Crystal & Space group & System & Functional & Remark & Surface energy [J m⁻²] \\
\hline
D023 MgAg$_3$ & #139 & (100) surface, 6.1-Å-thick slab & HSE06 & doubtful: it includes the strain energy of another functional's geometry & 0.93 \\
fcc Ir & Fm-3m & (311) surface, 10.4 Å film & r2SCAN+SOC & doubtful: it includes the strain energy of another functional's geometry & 3.09 \\
TiTa$_2$Mo & #71 & (010) surface, 9.2-Å-thick slab & PBEsol & - & 2.46 \\
Ru$_3$Co$_2$Ni$_2$ & #8 & (010) surface, 3.9-Å-thick slab & r²SCAN & doubtful: it includes the strain energy of another functional's geometry & 2.56 \\
Sr$_2$Ag$_2$In & #15 & (010) surface, 12.2-Å-thick slab & r²SCAN & - & 0.74 \\
LaZnSi & #109 & (110) surface, 6.0-Å-thick slab & PBEsol & - & 1.22 \\
LaRhPtAl$_2$ & #129 & (100) surface, 4.3-Å-thick slab & PBEsol & - & 1.37 \\
CoNiCuAl$_2$ & #156 & (11$\bar{2}$0) surface, 5.9-Å-thick slab & r²SCAN & - & 1.77 \\
La6In2N & Fm-3m & (111) surface, 5.8 Å film & r²SCAN & - & 0.77 \\
TaW2Mo8 & C2/m & (001) surface, 5.9 Å film & r²SCAN & - & 3.58 \\
Heusler V$_3$Al & - & (110) surface, 8.5-Å-thick slab & MS-PBEl & doubtful: it includes the strain energy of another functional's geometry & 2.39 \\
BaRh$_2$Ge$_2$ & #139 & (101) surface, 7.9-Å-thick slab & BEEF-vdW & doubtful: it includes the strain energy of another functional's geometry & 1.10 \\
CoPt$_5$Cu$_4$ & #123 & (101) surface, 10.8-Å-thick slab & MACE-MPA-0 (machine-learned potential) & doubtful: the cells may differ in a second way, such as a distortion that only some of them made, so their differences needn't come from the stated change & 1.83 \\
In$_3$Te & #166 & (11$\bar{2}$0) surface, 8.2-Å-thick slab & r²SCAN & - & 0.32 \\
MgSnP & #129 & (100) surface, 13.1-Å-thick slab & r²SCAN & - & 0.51 \\
Sc$_3$AgIn$_2$ & #164 & (10$\bar{1}$0) surface, 12.8-Å-thick slab & r²SCAN & - & 1.21 \\